Rb4Cd2WO2F10 in Pm / r2SCAN+rVV10 / E_f -2.7 eV per atom
NaCa2NTe in Imma / HSE06+D3 / E_f -1.2 eV per atom
tetragonal CdCaO2 in I4_1/amd / hybrid DFT (HSE06) / E_f -2.0 eV per atom
Ti3Ru6AlSi2 in C2/m / DFT (r2SCAN) / E_f -0.9 eV per atom
tetragonal Mo2Ti6N7 in P4/mmm / DFT (r2SCAN) / E_f -1.6 eV per atom
LaAu2Cd8In in I41/amd / DFT (r2SCAN) / E_f -0.3 eV per atom
tetragonal Ba3RbTe3Br in P4/mmm / r2SCAN+rVV10 / E_f -2.1 eV per atom
orthorhombic Ni4B2P in Pnma / DFT (LDA) / E_f -0.4 eV per atom
rhombohedral Pd3Fe2 in R-3m / DFT (r2SCAN) / E_f -0.1 eV per atom
orthorhombic InLaN2 in Pna2_1 / HSEsol / E_f -0.7 eV per atom
Hf2GaSb3 in P-4m2 / DFT (r2SCAN) / E_f -0.5 eV per atom
rhombohedral magnesium aluminate in R3m / DFT (r2SCAN) / E_f -3.2 eV per atom; vs expt.: MgAl2O4 (spinel, Fd-3m): formation enthalpy -549.5 kcal/mol (298.15 K, activity-corrected Al-Mg melt equilibrium)